DFT results

At the PBEsol level, Ag1 Cd2 Pt1 (Pmmm) shows a N(E) within ~0.2 eV of E_F of 0.325 states/eV per atom, an average Fermi velocity of 9.633 10⁵ m/s, a Voigt–Reuss–Hill shear modulus of 35.90 GPa, an E_VRH of 98.40 GPa, a free-carrier plasma energy averaged over all directions of 7.354 eV and a ⟨ρλ⟩ (orientational average) of 10.11 10⁻¹⁶ Ω m².